Simulation summary

r2SCAN predicts that Y3RhAg2 (space group No. 65) has a mean Bader basin volume (Y) of 16.2 Å³, a mean Bader basin volume (Rh) of 29.2 Å³ and a mean Bader basin volume (Ag) of 28.5 Å³.
r2SCAN gives Sr2Cu5Al5 (space group No. 38) a mean Bader basin volume (Sr) of 19.9 Å³, a mean Bader basin volume (Cu) of 23.5 Å³ and a mean Bader basin volume (Al) of 12.4 Å³.
r2SCAN predicts that Pd6In2H (space group No. 225) has a formation energy of -0.5 eV/atom.
HSE06 gives half-Heusler ZrPdPb (space group No. 216) a calculated least direct gap of 1.39 eV, a calculated band gap with spin-orbit coupling of 0.49 eV and a calculated least direct gap with spin-orbit coupling of 1.06 eV.
r2SCAN+rVV10 gives Rb6Si2OS6 (space group No. 14) a nearest neighbours (Si–O) of 1.64 Å, a nearest neighbours (Si–S) of 2.12 Å and a nearest neighbours (Rb–S) of 3.22 Å.
r2SCAN+rVV10 gives KCuTe (space group No. 194) a mean Bader charge (K) of 0.78 e, a mean Bader charge (Cu) of 0.06 e and a mean Bader charge (Te) of -0.84 e.
r2SCAN shifted to the HSE06 gap gives AcNbO4 (space group No. 88) a refractive index at long wavelengths of 2.00, an electronic permittivity of 4.00, a refractive index at 589 nm of 2.04, a birefringence at long wavelengths of 0.049, a birefringence at 589 nm of 0.053 and a Abbe number of 41.
r2SCAN+U gives LaNiPuO6 (space group P-31c) a quadrupole coupling size (Ni) of 2.45 MHz, a highest NQR line (Ni) of 1.23 MHz, a field gradient Vzz (O) of 4.34 ×10²¹ V/m², a field gradient's asymmetry (O) of 0.81, a quadrupole coupling size (O) of 2.69 MHz and a highest NQR line (O) of 0.734 MHz.